binary-encounter-Bethe (BEB) theory on Hartree-Fock orbitals with an ωB97M-V threshold gives gaseous Pt(OH)(acac) (name: (acetylacetonato)(hydroxo)platinum) (remark: not checked against measurements) a total electron impact ionisation cross-section at 70 eV of 20.8 Å², a total electron impact ionisation cross-section at 100 eV of 20.9 Å², a total electron impact ionisation cross-section at 200 eV of 17.4 Å², a total electron impact ionisation cross-section at 500 eV of 10.6 Å² and a total electron impact ionisation cross-section at 1000 eV of 6.54 Å².
r2SCAN gives diffusion of the interstitial H along the Σ5 (310)[001] symmetric tilt grain boundary in L12 Al3Sc (remark: not checked against measurements) an energy change on moving the defect from bulk Al₃Sc to the boundary (negative if energetically favourable) of -0.74 eV.